r2SCAN+rVV10 run on orthorhombic BaPtN [#63] (remark: the magnetic order is undecided) finished: magnetization M = 0.09 Bohr magnetons per atom
r2SCAN+rVV10 run on tetragonal Cs2BeMn2Te4 [#132] finished: magnetization M = 0.00 Bohr magnetons per atom
DFT (r2SCAN) run on YbAuBi [P63mc] finished: magnetization M = 0.00 Bohr magnetons per atom
DFT (r2SCAN) run on tetragonal ZnBe2N2 [#137] finished: magnetization M = 0.00 Bohr magnetons per atom
DFT (r2SCAN) run on orthorhombic Mn4SnAs3 [#59] finished: magnetization M = 1.78 Bohr magnetons per atom
DFT (r2SCAN) run on tetragonal Mg5PbBi2 [#119] finished: magnetization M = 0.00 Bohr magnetons per atom
DFT (r2SCAN) run on Li2Ni3F12 [P-1] (remark: the magnetic order is undecided) finished: magnetization M = 0.12 Bohr magnetons per atom
r2SCAN+U run on Sr2MnUO6 [Fm-3m] finished: magnetization M = 0.50 Bohr magnetons per atom
HSEsol run on rhombohedral CdCN2 [#166] finished: magnetization M = 0.00 Bohr magnetons per atom
r2SCAN+U run on rhombohedral CrVO3 [#155] finished: magnetization M = 0.00 Bohr magnetons per atom
DFT-PBE run on WO2I2 [C2/c] finished: magnetization M = 0.00 Bohr magnetons per atom
r2SCAN+rVV10 run on rhombohedral Pb3Bi2Te6 [#166] finished: magnetization M = 0.00 Bohr magnetons per atom